DFT results

## BaIn3Bi4 (No. 12)
r²SCAN+rVV10 results
states at the Fermi level: 0.41 per eV per atom

## Ba2Pt7Al12 (No. 174)
r²SCAN results
states at the Fermi level: 0.37 per eV per atom

## In5Bi3 (No. 65)
r²SCAN+rVV10 results
states at the Fermi level: 0.54 per eV per atom

## ScIr6Ga5 (No. 65)
r²SCAN results
states at the Fermi level: 0.30 per eV per atom

## Na4LiPa3Se8 (No. 166)
r²SCAN+rVV10 results
states at the Fermi level: 0.42 per eV per atom

## MnIrPt6 (No. 12)
r²SCAN results
states at the Fermi level: 1.05 per eV per atom

## ScTiAl6 (No. 187)
r²SCAN results
states at the Fermi level: 0.37 per eV per atom

## Ag5Au4Sn (No. 12)
r²SCAN results
states at the Fermi level: 0.29 per eV per atom

## In2Pa2S5 (No. 64)
r²SCAN+rVV10 results
states at the Fermi level: 0.20 per eV per atom

## V2WRh9 (P4/mmm)
r²SCAN results
states at the Fermi level: 0.53 per eV per atom

## LaCu (No. 221)
r²SCAN results
states at the Fermi level: 0.68 per eV per atom

## Bi3As (Pmm2)
r²SCAN+rVV10 results
states at the Fermi level: 0.079 per eV per atom

## Zr5Sb3S (No. 193)
r²SCAN results
states at the Fermi level: 0.51 per eV per atom

## CaAlSi (No. 194)
r²SCAN results
states at the Fermi level: 0.35 per eV per atom

## FeNi14Rh (No. 38)
r²SCAN results
states at the Fermi level: 1.02 per eV per atom

## Sr2TlN (Cmcm)
r²SCAN+rVV10 results
states at the Fermi level: 0.40 per eV per atom

## CeMgSn2 (No. 121)
r²SCAN results
states at the Fermi level: 0.23 per eV per atom

## SrAgGa3 (No. 107)
r²SCAN results
states at the Fermi level: 0.33 per eV per atom

## LiPtGa2 (No. 225)
r²SCAN results
states at the Fermi level: 0.21 per eV per atom

## Hf3Ru3Ge2Si (No. 189)
r²SCAN results
states at the Fermi level: 0.38 per eV per atom

## RaAs3 (No. 12)
r²SCAN+rVV10 results
states at the Fermi level: 0.038 per eV per atom

## SrCu4Si2 (No. 140)
r²SCAN results
states at the Fermi level: 0.29 per eV per atom

## La3NiAg (No. 12)
r²SCAN results
states at the Fermi level: 0.81 per eV per atom

## KHg2-type SrAl2
r²SCAN results
states at the Fermi level: 0.17 per eV per atom